{"formula": "the aqueous conversion of [Ti(C2O4)(OH)3(H2O)]⁻ (distorted octahedral, singlet, ligand bound by 2 carboxyl O) to [Ti(C2O4)(OH)3]⁻ (trigonal bipyramidal, singlet, ligand bound by 2 carboxyl O)", "case": "balanced by liquid water; ligand, in any protonation state: oxalate", "xc": "r²SCAN-D4/SMD//B3LYP-D4 with no outer waters", "remark": "not checked against measurements", "ΔG⦵ at 25 °C [kJ/mol]": 5.4}
{"formula": "aqueous conversion of [Cu(C2H2N3)(H2O)4]⁺ (square pyramidal, doublet, ligand bound by 1 ring N) to [Cu(C2H2N3)(H2O)5]⁺ (octahedral, doublet, ligand bound by 1 ring N)", "case": "balanced by liquid water; ligand, in any protonation state: 1,2,3-triazole", "xc": "r²SCAN-D4/SMD//B3LYP-D4 with no outer waters", "remark": "not checked against measurements", "ΔG⦵ at 25 °C [kJ/mol]": 0.7}
{"formula": "aqueous conversion of [Hf(C2H4NO2)2(OH)2(H2O)] (pentagonal bipyramidal, singlet, ligand bound by 2 amine N and 2 carboxyl O) to [Hf(C2H4NO2)(C2H5NO2)(OH)3(H2O)] (capped octahedral, singlet, ligand bound by 1 amine N and 2 carboxyl O, protonated at amine N)", "case": "balanced by liquid water; ligand, in any protonation state: glycinate", "xc": "LC-ωPBE-D3(BJ)/SMD//B3LYP-D4 with no outer waters", "remark": "not checked against measurements", "ΔG⦵ at 25 °C [kJ/mol]": 25.4}
{"formula": "aqueous conversion of [Fe(NH3)3(OH)(H2O)2]²⁺ (octahedral, sextet) to [Fe(NH3)3(OH)(H2O)]²⁺ (trigonal bipyramidal, sextet)", "case": "reaction balanced with liquid water", "xc": "r²SCAN-D4/SMD//B3LYP-D4 with no outer waters", "remark": "not checked against measurements", "ΔG⦵ at 25 °C [kJ/mol]": 15.3}
{"formula": "aqueous conversion of [MoO2(C2H5O2)(OH)(H2O)] (distorted octahedral, singlet, ligand bound by 1 alcohol O and 1 alcohol OH, protonated at coordinated alcohol O) to [MoO2(C2H5O2)(OH)] (trigonal bipyramidal, singlet, ligand bound by 1 alcohol O and 1 alcohol OH, protonated at coordinated alcohol O)", "case": "balanced by liquid water; ligand, in any protonation state: ethylene glycol", "xc": "ωB97M-V/SMD//B3LYP-D4 with no outer waters", "remark": "not checked against measurements", "ΔG⦵ at 25 °C [kJ/mol]": 0.5}
{"formula": "aqueous conversion of [Hf(HPO4)(H2PO4)(OH)(H2O)3] (pentagonal bipyramidal, singlet, ligand bound by 3 phosphoryl O, protonated at phosphoryl O ×3) to [Hf(HPO4)(H2PO4)(OH)(H2O)4] (pentagonal bipyramidal, singlet, ligand bound by 2 phosphoryl O, protonated at phosphoryl O ×3)", "case": "balanced by liquid water; ligand, in any protonation state: phosphate", "xc": "r²SCAN-D4/SMD//B3LYP-D4 with no outer waters", "remark": "not checked against measurements", "ΔG⦵ at 25 °C [kJ/mol]": 22.4}
{"formula": "the aqueous conversion of [Fe(C3H4N2)(OH)(H2O)4]⁺ (octahedral, quintet, ligand bound by 1 ring N, protonated at ring N) to [Fe(C3H4N2)(OH)(H2O)2]⁺ (tetrahedral, quintet, ligand bound by 1 ring N, protonated at ring N)", "case": "balanced by liquid water; ligand, in any protonation state: imidazole", "xc": "LC-ωPBE-D3(BJ)/SMD//B3LYP-D4 with no outer waters", "remark": "not checked against measurements", "ΔG⦵ at 25 °C [kJ/mol]": -11.6}
{"formula": "aqueous conversion of [Sb(OH)2(H2O)2]⁺ (seesaw, singlet) to [Sb(OH)2(H2O)]⁺ (trigonal pyramidal, singlet)", "case": "reaction balanced with liquid water", "xc": "r²SCAN-D4/SMD//B3LYP-D4 with no outer waters", "remark": "not checked against measurements", "ΔG⦵ at 25 °C [kJ/mol]": 16.0}
{"formula": "aqueous conversion of [In(C5H7NO4)(H2O)3]⁺ (distorted octahedral, singlet, ligand bound by 1 amine N and 2 carboxyl O) to [In(C5H8NO4)(OH)(H2O)3]⁺ (trigonal bipyramidal, singlet, ligand bound by 1 carboxyl O, protonated at amine N)", "case": "balanced by liquid water; ligand, in any protonation state: L-glutamate", "xc": "r²SCAN-D4/SMD//B3LYP-D4 with no outer waters", "remark": "not checked against measurements", "ΔG⦵ at 25 °C [kJ/mol]": 8.5}
{"formula": "aqueous conversion of [Si(C6H4O2)2(OH)]⁻ (trigonal bipyramidal, singlet, ligand bound by 4 phenolic O) to [Si(C6H4O2)(C6H5O2)(OH)2]⁻ (trigonal bipyramidal, singlet, ligand bound by 3 phenolic O, protonated at phenolic O)", "case": "balanced by liquid water; ligand, in any protonation state: catecholate", "xc": "r²SCAN-D4/SMD//B3LYP-D4 with no outer waters", "remark": "not checked against measurements", "ΔG⦵ at 25 °C [kJ/mol]": 25.5}
{"formula": "the aqueous conversion of [TaO(C3H2O4)(OH)2(H2O)]⁻ (distorted octahedral, singlet, ligand bound by 2 carboxyl O) to [TaO(C3H2O4)(OH)2]⁻ (square pyramidal, singlet, ligand bound by 2 carboxyl O)", "case": "balanced by liquid water; ligand, in any protonation state: malonate", "xc": "LC-ωPBE-D3(BJ)/SMD//B3LYP-D4 with no outer waters", "remark": "not checked against measurements", "ΔG⦵ at 25 °C [kJ/mol]": 9.4}
{"formula": "aqueous conversion of [La(HO2)3(H2O)3] (roughly tricapped trigonal prismatic, singlet, ligand bound by 3 O and 3 OH, protonated at coordinated O ×3) to [La(HO2)3(H2O)3] (dodecahedral, singlet, ligand bound by 3 O and 2 OH, protonated at O and coordinated O ×2)", "case": "ligand, in any protonation state: peroxide", "xc": "LC-ωPBE-D3(BJ)/SMD//B3LYP-D4 with no outer waters", "remark": "not checked against measurements", "ΔG⦵ at 25 °C [kJ/mol]": 20.6}